compound	space group	system	method	remark	result
GeAsS	#52	substitutional Br on the S site	hybrid DFT (HSE06)	further charges may be stable	transition level ε(+/-) measured from the VBM 1.77 eV; transition level ε(+/-) measured down from the CBM 0.81 eV
MgCu$_{2}$SiTe$_{4}$	#121	Mg antisite on the Si site	r2SCAN+rVV10 with HSE06 band edges	-	acceptor ionization energy (0/-) 0.12 eV; transition level ε(0/-) measured down from the CBM 1.44 eV; transition level ε(-/2-) measured from the VBM 0.44 eV; transition level ε(-/2-) measured down from the CBM 1.13 eV
2H-copper scandium oxide	#194	O vacancy	hybrid DFT (HSE06)	further charges may be stable	transition level ε(2+/+) measured from the VBM 0.57 eV; transition level ε(2+/+) measured down from the CBM 3.10 eV; transition level ε(+/0) measured from the VBM 1.09 eV; donor ionization energy (+/0) 2.58 eV
PrNaO$_{2}$	#141	O vacancy	hybrid DFT (HSE06)	further charges may be stable; 4f levels left out	transition level ε(2+/+) measured from the VBM 2.49 eV; transition level ε(2+/+) measured down from the CBM 2.25 eV; transition level ε(+/0) measured from the VBM 3.69 eV; donor ionization energy (+/0) 1.05 eV